Simulation summary

compound  symmetry  case  method  EA [eV]
(1 0 0)-oriented BaTe2F10 surface  C2/c, monoclinic  top layer F, then F and Te, from the bulk band edges  r2SCAN+rVV10  2.11